{"compound": "FeAuI4", "space_group": "I-4, no. 82", "method": "r²SCAN+U+rVV10", "E_f [eV per atom]": -0.13}
{"compound": "SrPb2HgF8", "space_group": "Pmmm", "method": "r2SCAN", "E_f [eV per atom]": -2.74}
{"compound": "NbFePt14", "space_group": "P4/mmm, no. 123", "method": "r2SCAN", "E_f [eV per atom]": -0.28}
{"compound": "LaHfP2", "space_group": "R-3m, no. 166", "method": "r2SCAN", "E_f [eV per atom]": -1.60}
{"compound": "K2PdI2Br2", "space_group": "Pmm2, no. 25", "method": "r²SCAN+rVV10", "E_f [eV per atom]": -1.18}
{"compound": "Cs5AsP4Se12", "space_group": "P42/m", "method": "r²SCAN+rVV10", "E_f [eV per atom]": -0.77}
{"compound": "RbSnBr2Cl", "space_group": "I4/mcm, no. 140", "method": "r²SCAN+rVV10", "E_f [eV per atom]": -1.40}
{"compound": "Mg3(BO3)2", "space_group": "Pnnm", "method": "r2SCAN", "E_f [eV per atom]": -2.88}
{"compound": "Mn5Sb4", "space_group": "I4/m, no. 87", "method": "r2SCAN", "E_f [eV per atom]": -0.14}
{"compound": "Zr2Ti2GaC3", "space_group": "P6_3/mmc, no. 194", "method": "r2SCAN", "E_f [eV per atom]": -0.90}
{"compound": "BaRhAsO6", "space_group": "P312, no. 149", "method": "r2SCAN", "E_f [eV per atom]": -1.62}
{"compound": "MoCr22C6", "space_group": "Fm-3m, no. 225", "method": "r2SCAN", "E_f [eV per atom]": 0.12}